First-principles data

1. AuSn4SeS2 [P2/m]: r²SCAN rigidity modulus 21.6 GPa, Young's modulus 57.7 GPa, Poisson ratio 0.34, density 6.97 g/cc, B 58.0 GPa, universal anisotropic index 2.2